First-principles data

tetragonal NbVGe2Sb2 in P4mm, #99, Nb-site Ti, 1 out of 4; MS-PBEl; density of states within about 0.4 eV of the Fermi level: 0.317 states/eV per atom
tetragonal Ta2Nb2Mn in I4/mmm, #139, Ta-site Ti, 1 out of 10; mBEEF (remark: doubtful: it includes the strain energy of another functional's geometry); substitution energy: 0.02 eV
monoclinic SnGeSi4 in Pm, #6, Si-site Ga (site 4 of 8), 1 out of 16; HSE06; calculated widest gap near the Fermi level: 0.381 eV; calculated gap between filled and empty levels: 0.000 eV
rhombohedral Ag3Mn3VSe8 in R-3m, #166; HSE06; largest spin moment on one atom: 4.279 μB
Cr2GaC MAX phase, Ga-site Ni, 1 out of 8; HSE06; density of states within about 0.4 eV of the Fermi level: 0.443 states/eV per atom
orthorhombic NiMoO4 in Cmcm, #63; PBEsol+DMFT; largest lasting moment of a d shell in the paramagnet: 1.853 μB; largest instantaneous moment of a d shell: 1.898 μB
K2VFCl4 in P4/mmm, neutral F vacancy, 32-atom cell, from the pure elements; r²SCAN+rVV10 (remark: doubtful: it includes the strain energy of another functional's geometry); formation energy: 4.96 eV
monoclinic Pt5PdAg2 in C2/m, #12, neutral Pt vacancy defect (next to 4 Pd and 8 Pt), 32-site supercell; r2SCAN; mean outward shift of the defect site's first shell of neighbours: -0.054 Å; largest shift of a host atom: 0.086 Å